crystal; system; method; remark; result
N on O's site near the interface of amorphous HfO2 on amorphous In3GaZn2O8; 2.6 Å into the amorphous In3GaZn2O8 from interface 1, at a site bonded to 3 In + 1 Zn; HISS; "one site in one model; the glass itself may hold the carrier; includes a wider rearrangement of the stack; not converged with the cell's size; its depth differs with its charge; the same calculation in HSE06 missed its lab check"; (+4/-1) charge transition level above the a-In3GaZn2O8 VBM 2.30 eV
carbon substituting for oxygen near the interface of amorphous Al2O3 on amorphous In3GaZn2O8; 0.3 Å into the a-Al2O3 from interface 1; HISS; "one site in one model; a metastable level in HSE06; includes a wider rearrangement of the stack; the same calculation in HSE06 missed its lab check"; "(+3/+2) charge transition level above the a-In3GaZn2O8 VBM 2.61 eV; (+1/0) charge transition level above the a-In3GaZn2O8 VBM 2.72 eV"